{"compound": "In-Ga-Zn oxide (amorphous, 3:1:1 metal atomic ratio)", "system": "defect-free", "method": "LAK on r2SCAN geometries", "remark": "such values missed their lab check; a learned potential made the glass", "mean size of the quadrupole coupling C_Q of ⁶⁷Zn, highest of 8 quenched samples [MHz]": 25.7, "1σ spread in mean magnitude of C_Q for ⁶⁷Zn between 8 independently quenched samples [MHz]": 2.1, "mean size of the quadrupole coupling C_Q of ⁷¹Ga, mean over 8 quenched samples [MHz]": 17.0, "gallium-71 mean absolute C_Q (min of 8 quenched samples) [MHz]": 15.5, "average magnitude of the ⁷¹Ga quadrupole coupling constant C_Q, maximum of 8 quenched samples [MHz]": 20.0, "1σ quench-to-quench scatter of the mean absolute C_Q of ⁷¹Ga (8 quenched samples) [MHz]": 1.5}
{"compound": "amorphous indium zinc oxide with an atomic In:Zn ratio of 1:5", "system": "defect-free", "method": "HSE06 on r2SCAN geometries", "remark": "such values missed their lab check; a learned potential made the glass", "mean size of the quadrupole coupling C_Q of ⁶⁷Zn, highest of 6 quenched samples [MHz]": 21.3, "1σ spread in mean magnitude of C_Q for ⁶⁷Zn between 6 independently quenched samples [MHz]": 0.7}
{"compound": "In-Ga-Zn oxide (amorphous, 2:1:3 metal atomic ratio)", "system": "36 Zn atoms, defect-free, quenched sample 5", "method": "r²SCAN", "remark": "such values missed their lab check; a learned potential made the glass", "avg. ⁶⁷Zn QCC magnitude (C_Q, all sites) [MHz]": 21.2, "average magnitude of C_Q(⁶⁷Zn) for the 29 Zn atoms bonded to 4 O [MHz]": 20.7, "average magnitude of C_Q(⁶⁷Zn) for the 6 Zn atoms bonded to 5 O [MHz]": 18.7}
{"compound": "In-Ga-Zn oxide (amorphous, 3:2:1 metal atomic ratio)", "system": "12 Zn atoms, defect-free, quenched sample 7", "method": "r²SCAN", "remark": "such values missed their lab check; a learned potential made the glass", "avg. ⁶⁷Zn QCC magnitude (C_Q, all sites) [MHz]": 21.2, "average magnitude of C_Q(⁶⁷Zn) for the 10 Zn atoms bonded to 4 O [MHz]": 21.4}
{"compound": "In-Ga-Zn oxide (amorphous, 1:2:1 metal atomic ratio)", "system": "defect-free", "method": "r2SCAN with semicore states", "remark": "such values missed their lab check; a learned potential made the glass", "mean size of the quadrupole coupling C_Q of ⁶⁷Zn, highest of 8 quenched samples [MHz]": 27.6, "1σ spread in mean magnitude of C_Q for ⁶⁷Zn between 8 independently quenched samples [MHz]": 2.8, "mean size of the quadrupole coupling C_Q of ⁷¹Ga, mean over 8 quenched samples [MHz]": 17.8, "gallium-71 mean absolute C_Q (min of 8 quenched samples) [MHz]": 15.6, "average magnitude of the ⁷¹Ga quadrupole coupling constant C_Q, maximum of 8 quenched samples [MHz]": 19.2, "1σ quench-to-quench scatter of the mean absolute C_Q of ⁷¹Ga (8 quenched samples) [MHz]": 1.3}
{"compound": "amorphous Ga-Zn oxide (Ga:Zn = 1:5)", "system": "defect-free", "method": "r²SCAN", "remark": "such values missed their lab check; a learned potential made the glass", "mean size of the quadrupole coupling C_Q of ⁶⁷Zn, highest of 7 quenched samples [MHz]": 23.2, "1σ spread in mean magnitude of C_Q for ⁶⁷Zn between 7 independently quenched samples [MHz]": 0.7, "mean size of the quadrupole coupling C_Q of ⁷¹Ga, mean over 7 quenched samples [MHz]": 15.3, "gallium-71 mean absolute C_Q (min of 7 quenched samples) [MHz]": 13.6, "average magnitude of the ⁷¹Ga quadrupole coupling constant C_Q, maximum of 7 quenched samples [MHz]": 17.9, "1σ quench-to-quench scatter of the mean absolute C_Q of ⁷¹Ga (7 quenched samples) [MHz]": 1.7}